Calculated properties

[SG4] Nb1 Ni2 Ti1 Zn2, (101̄0) slab, thickness ~15 Å, Pt replacing the outermost Ni atoms: DOS near EF (about ±0.2 eV) = 0.704 states/eV per atom
[r2SCAN] In2 Rh3 Ti1 [P4/mmm], hafnium dopant on a titanium site (Hf_Ti), 1 of 4 replaced: DOS near EF (about ±0.4 eV) = 0.530 states/eV per atom
[vdW-DF3-opt2] S6 Sc5 [C2/m]: DOS near EF (about ±0.4 eV) = 0.417 states/eV per atom
[HSE06] zinc-blende GaAs, titanium dopant on a gallium site (Ti_Ga), 1 of 16 replaced (remark: doubtful: it includes the strain energy of another functional's geometry): substitution energy E_sub = 0.7 eV